First-principles data

Q: What does r²SCAN give for Ag2CdSnSeS3 (space group Pc)?
A: The mass density is 5.08 g/cm3, the E_compound − E_competing phases is 4 meV atom⁻¹ and the cohesion energy is 3.13 eV per atom.